Calculated properties

| compound | case | functional | remark | result |
|---|---|---|---|---|
| amorphous Ga-Zn oxide (Ga:Zn = 2:1) | Ga atom (bonded to 4 O; 2.56 Å from the defect) at interstitial H (charge +1; as a hydroxyl; nearest metals Ga at 2.5 Å, Ga at 2.6 Å, Ga at 2.7 Å, Zn at 2.9 Å and Ga at 2.9 Å) | r2SCAN | such values missed their lab check; a learned potential made the glass; includes a lasting rearrangement of the glass | ⁷¹Ga quadrupolar coupling constant C_Q 19.0 MHz; asymmetry parameter η of the electric field gradient tensor 0.48 |
| amorphous ternary oxide containing gallium and zinc in a mole ratio of 5 to 1 | Ga atom (bonded to 4 O; 3.36 Å from the defect) at interstitial H (charge +1; as a hydroxyl; nearest metals Ga at 2.4 Å, Ga at 2.5 Å, Ga at 2.9 Å, Ga at 3.1 Å and Zn at 3.3 Å) | r2SCAN | such values missed their lab check; a learned potential made the glass; the sign means little, as η is near 1 | ⁷¹Ga quadrupolar coupling constant C_Q 18.6 MHz; asymmetry parameter η of the electric field gradient tensor 0.97 |
| amorphous ternary oxide containing indium and gallium in a mole ratio of 1 to 2 | Ga atom (with a share of the trapped electrons; neighbours O at 1.89, 1.92 and 2.04 Å; nearest metal Ga at 2.41 Å; 1.59 Å from the defect) at an O vacancy (charge 0; the missing O was bonded to 3 Ga; nearest metals Ga at 1.6 Å, Ga at 2.0 Å, Ga at 2.1 Å, In at 3.3 Å and Ga at 3.4 Å) | LAK on r2SCAN geometries | such values missed their lab check; a learned potential made the glass; includes a lasting rearrangement of the glass | ⁷¹Ga quadrupolar coupling constant C_Q -30.3 MHz; asymmetry parameter η of the electric field gradient tensor 0.59 |
| amorphous ternary oxide containing indium and gallium in a mole ratio of 1 to 5 | Ga atom (with a share of the trapped electrons; neighbours O at 1.92, 1.95 and 1.96 Å; H at 2.03 Å; nearest metal Ga at 2.38 Å; 1.36 Å from the defect) at an O vacancy holding one H (charge -1; as H on metal; the missing O was bonded to 3 Ga; nearest metals Ga at 1.4 Å, Ga at 1.9 Å, Ga at 2.0 Å, Ga at 3.2 Å and Ga at 3.5 Å) | HSE06 on r2SCAN geometries | such values missed their lab check; a learned potential made the glass; metals trap two of the electrons, and in HSE06 such forms are almost never as stable as charge +1 | ⁷¹Ga quadrupolar coupling constant C_Q -26.3 MHz; asymmetry parameter η of the electric field gradient tensor 0.25 |
| amorphous 1:4:1 indium-gallium-zinc oxide | Ga atom (bonded to 4 O; 2.38 Å from the defect) at interstitial H (charge +1; as a hydroxyl; nearest metals Ga at 2.4 Å, Ga at 2.4 Å, Ga at 2.8 Å, Zn at 2.9 Å and Ga at 3.0 Å) | HSE06 on r2SCAN geometries | such values missed their lab check; a learned potential made the glass | ⁷¹Ga quadrupolar coupling constant C_Q -20.0 MHz |
| amorphous 1:2:1 indium-gallium-zinc oxide | Ga atom (bonded to 5 O; to 4 O without the defect; 2.34 Å from the defect) at interstitial H (charge -1; as a hydroxyl; nearest metals Ga at 2.3 Å, Ga at 2.4 Å, In at 2.5 Å, Ga at 2.6 Å and In at 2.9 Å) | LAK on r2SCAN geometries | such values missed their lab check; a learned potential made the glass; metals trap two of the electrons, and in HSE06 such forms are almost never as stable as charge +1; includes a lasting rearrangement of the glass | ⁷¹Ga quadrupolar coupling constant C_Q -24.2 MHz |
| non-crystalline Ga$_{2}$O$_{3}$ | Ga atom (bonded to 6 O; 3.05 Å from the defect) at an O vacancy holding one H (charge +1; as H on metal; the missing O was bonded to 3 Ga; nearest metals Ga at 1.9 Å, Ga at 2.1 Å, Ga at 2.1 Å, Ga at 3.0 Å and Ga at 3.2 Å) | LAK on r2SCAN geometries | such values missed their lab check; a learned potential made the glass | ⁷¹Ga quadrupolar coupling constant C_Q 13.5 MHz |
| amorphous ternary oxide containing indium and gallium in a mole ratio of 1 to 1 | Ga atom (bonded to 5 O; 3.82 Å from the defect) at an O vacancy holding one H (charge -1; as H on metal; the missing O was bonded to 1 In and 2 Ga; nearest metals Ga at 1.6 Å, Ga at 1.6 Å, In at 2.3 Å, In at 3.4 Å and Ga at 3.6 Å) | HSE06 on r2SCAN geometries | such values missed their lab check; a learned potential made the glass; metals trap two of the electrons, and in HSE06 such forms are almost never as stable as charge +1 | ⁷¹Ga quadrupolar coupling constant C_Q 14.4 MHz |